First-principles data

r²SCAN+rVV10 predicts that BaGeP2S6 (P21) has a static εr of 11.6.
r²SCAN+D4 gives SbCl5 (antimony pentachloride) (P6_3/mmc) a static εr of 3.6.
r²SCAN+rVV10 predicts that ordered AgTe0.5S1.5 (Cc) has a static εr of 13.8.
r²SCAN+rVV10 predicts that MgIn2Te4 (magnesium indium telluride) (I-42m) has a static εr of 10.6.
r2SCAN gives NaCl3 (sodium trichloride) (R-3m) a static εr of 15.6.
r²SCAN+D4 predicts that LiCd2BrCl4 (P3m1) has a static εr of 7.1.
r2SCAN gives ZrVO3(PO4) (R-3) a static εr of 12.3.
r2SCAN predicts that Ca8Si19O40F12 (P1) has a static εr of 6.0.
r²SCAN+rVV10 predicts that Li2Si7O15 (Aem2) has a static εr of 4.5.
HSE06 predicts that Rb2Ti2O5 (rubidium dititanate) (C2/m) has a static εr of 11.3.
r2SCAN predicts that Na7(HPO4)2(PO4) (Pc) has a static εr of 5.8.
r²SCAN+rVV10 gives SnWO4 (P213) a static εr of 15.4.
r2SCAN predicts that Sb2(AsO4)(PO4) (Pm) has a static εr of 20.1.
r²SCAN+rVV10 predicts that Hg2W2TeSe3 (P3m1) has a static εr of 15.2.
r2SCAN gives Sr2GeO4 (strontium orthogermanate) (Pna2_1) a static εr of 12.5.
r2SCAN gives orthorhombic silver thiocyanate (Pnnm) a static εr of 7.4.
r2SCAN gives NaLiZnS2 (P3m1) a static εr of 8.9.
r2SCAN predicts that CaBe2(BO3)2 (P-1) has a static εr of 7.7.
r2SCAN gives Na2Sr2Ti4VSi2O16(PO4) (P1) a static εr of 42.1.
r²SCAN+rVV10 gives TlNi2S3 (P-3m1) a static εr of 30.5.
r²SCAN+rVV10 gives ZrTi2S6 (R-3) a static εr of 72.1.
r2SCAN gives NaBeBN2 (Fmmm) a static εr of 7.6.
r2SCAN predicts that NaSbO2 (sodium antimonite) (C2/c) has a static εr of 17.8.
r²SCAN+rVV10 gives AgSbS2 (Cmc21) a static εr of 23.3.
r2SCAN predicts that Na3Sb(AsF6)2F6 (P-3) has a static εr of 3.6.
r2SCAN gives K2Zn3O4 (C2/c) a static εr of 9.7.
r2SCAN gives LiBeP (P4/nmm) a static εr of 14.6.
r2SCAN gives CsAsTeO6 (P312) a static εr of 7.3.
HSE06 predicts that LiHgB3O6 (P2_1/c) has a static εr of 4.9.
r²SCAN+rVV10 predicts that BeAlF5 (P321) has a static εr of 3.8.
r2SCAN gives BaBeSiO4 (Cm) a static εr of 9.1.
HSE06 gives KMoO3F (P2_1/m) a static εr of 14.0.